{"formula": "BaSrTi2O6", "sg": "P4/mmm", "case": "-0.75% uniaxial strain along [001]", "xc": "DFT-PBE", "remark": "doubtful", "directionally averaged hole effective mass (harmonic mean) [m₀]": 1.160}
{"formula": "BaSrTa2O6", "sg": "Fm-3m, cubic", "xc": "SevenNet-0 (machine-learned potential)", "remark": "without LO-TO splitting", "maximum zone-center phonon frequency (no LO-TO splitting) [cm^-1]": 751}
{"formula": "Si2HfMo2N5", "sg": "R3m, rhombohedral", "xc": "DFT-PBEsol", "N(E) within ~0.2 eV of E_F [states/eV per atom]": 0.340}
{"formula": "ordered Ga0.5Al0.5Bi", "sg": "P3m1, trigonal", "xc": "PET-OMat-S (machine-learned potential)", "remark": "without LO-TO splitting", "maximum zone-center phonon frequency (no LO-TO splitting) [cm^-1]": 263}
{"formula": "ZrCoAs", "sg": "P-42m, tetragonal", "xc": "DFT (LDA)", "N(E) within ~0.4 eV of E_F [states/eV per atom]": 0.554}
{"formula": "Ga5BN4As2", "sg": "P3m1", "xc": "DFT (LDA)", "computed VBM–CBM gap [eV]": 0.00}
{"formula": "MgCdZn2Te4", "sg": "Cm, monoclinic", "xc": "DFT-r2SCAN", "atomic volume [Å³ per atom]": 31.4}
{"formula": "hcp Zr", "case": "-3.6% (0001) biaxial strain", "xc": "DFT-PBEsol", "strain perpendicular to the (0001) plane [%]": 3.633}